First-principles data

cubic RuY (space group Pm-3m) was studied in WC, where its average volume per atom equals 19.1 Å^3/atom.
Within r²SCAN, monoclinic ClCs6F3H2 (space group Cm) is found to have a G_VRH of 7.90 GPa, an aggregate Young's modulus Y (VRH) of 20.30 GPa, a Poisson's ratio from the Hill-averaged bulk and shear moduli of 0.285, an isotropic aggregate V_P of 2.573 km/s and a polycrystalline shear wave velocity of 1.412 km/s.
Within r²SCAN, tetragonal Ga2GeIr4PbSr4 (space group I4mm) is found to have a calculated band-gap energy of 0.00 eV.
tetragonal Li2MgS4Sn (space group P-42m) was studied in GW (G0W0@r²SCAN), where its calculated band-gap energy equals 3.76 eV.
rhombohedral CsErTe2 (space group R-3m) was studied in MACE-MPA-0 (machine-learned potential), where its formation energy equals -1.40 eV atom⁻¹.
Within r²SCAN+D3(BJ), rhombohedral Bi2S4Sr (space group R3m) (R3m order with 10% unlike pairs) is found to have an average volume per atom of 25.9 Å^3/atom.
tetragonal EuIr2Sb2 (space group I4/mmm) (on the lattice of EuNi2Sb2) was studied in GGA-PBEsol, where its electronic density of states near the Fermi level (within about 0.2 eV) equals 1.265 states/eV per atom, its spin polarization near E_F equals 34.07 % and its maximum local spin moment equals 6.514 Bohr magnetons.
Within GGA-PBEsol, Ti3Sn (space group Cmcm) (+2.25% shear strain between [100] and [010]) is found to have an electronic density of states near the Fermi level (within about 0.2 eV) of 0.978 states/eV per atom, an elastic strain energy of 1.051 meV/atom and a tangential stress of 0.835 GPa.
orthorhombic Ag2Al6NiPt (space group Amm2) was studied in AM05, where its electronic density of states near the Fermi level (within about 0.2 eV) equals 0.234 states/eV per atom.
Within HSE, rhombohedral Cl6KNa2Y (space group R3) (-3% biaxial strain in the (0001) plane) is found to have a calculated band-gap energy of 6.85 eV.
rhombohedral Co3IrRu (space group R3m) was studied in r²SCAN, where its total magnetic moment per atom equals 1.48 μB/atom.
ScBiO4 (space group Cmmm) (at 4 GPa) was studied in r²SCAN, where its hole effective mass m_h* harmonically averaged over directions equals 1.610 m_0.
triclinic C10H6F6N2O2 (space group P-1) (at 6 GPa) was studied in r²SCAN+D3(BJ), where its hole effective mass m_h* harmonically averaged over directions equals 2.314 m_0.
orthorhombic CNTi4 (space group Cmmm) was studied in TM, where its formation energy equals -1.06 eV atom⁻¹.
Within mTASK, AuTlI4 (space group C2/m) is found to have a CBM effective mass of 0.39 m_0.
Within r²SCAN, tetragonal CaGa6Ir (space group P4/mmm) is found to have a crystal density of 7.231 g/cm³, a mean nearest-neighbour (NN) spacing of 2.598 Å, a lattice parameter a of 4.236 Å, a cell length c of 8.329 Å and an average distance from the Ir site to its 8 nearest neighbors of 2.540 Å.